Computed values

compound & case & theory & remark & d(Ru–H) at the transition state for the bond being cleaved [angstrom] & absolute value of the transition-state imaginary frequency, frozen slab [cm-1] & total net Bader charge of the adsorbed species in the TS geometry [e] & zero-point energy correction to the forward activation energy [eV] \\
\hline
dissociation of RuH2(PF3)4* into RuH(PF3)4* and H* on the Al-terminated RuAl(100) surface precovered with 14.9 Al atoms/nm² & slab area 1.61 × 10⁻¹⁴ cm² per cell & rev-vdW-DF2 & the layer is metastable & 1.97 & 171 & -0.82 & -0.13 \\